DFT results

the gas-phase ligand exchange In(CH3)3 + SiF4 → In(CH3)2F + SiF3CH3 / ωB97X-D3(BJ) / In-F distance (new bond, first product) 1.98 Å / Mayer bond order between the newly bonded In and F atoms in the first product 0.78 / In Hirshfeld charge (first product) 0.68 e / length of the newly formed Si–C bond in the second product 1.83 Å / Mayer's bond order for the new silicon-carbon bond in the second-listed product 1.18 / Hirshfeld charge on Si in the second product 0.59 e
the reactant complex of the gas-phase insertion InF3 + SiF2 → In(SiF3)F2, singlet / ωB97X-D3(BJ) / In–F distance (bond broken in the reaction) 2.11 Å / Mayer bond order for the indium–fluorine bond that undergoes cleavage in the reaction 0.37 / separation of the indium and silicon atoms between which the reaction forms a bond 3.10 Å / Mayer bond order for the indium–silicon bond established in the course of the reaction 0.08 / separation of the silicon and fluorine atoms between which the reaction forms a bond 1.83 Å / Mayer bond order for the silicon–fluorine bond established in the course of the reaction 0.61